Task: estimate the r2SCAN+rVV10 result for the etch step (*O)3SiF + CF2(g) → (*O)2SiF-CF2-*O (CF2 inserting into the Si-O back bond) on a-SiO2 with 4.1 surface OH sites per nm² (reacting Si (initial bonds F 1.58, O 1.60, O 1.61, O 1.63 Å, 1.60 Å bond broken), 1.45 nm² cell area) (remark: this method missed its lab check on barriers; one patch of a glass that a learned potential made; one site of one small amorphous model; the reference surface relaxed to a lower form; the surface is metastable, as it has a lower form).
Answer: activation barrier (from the adsorbed state) 0.55 eV, transition-state energy (relative to the separated reactants) 0.32 eV, reverse barrier 0.78 eV and overall barrier (largest rise from any state to a later one) 0.55 eV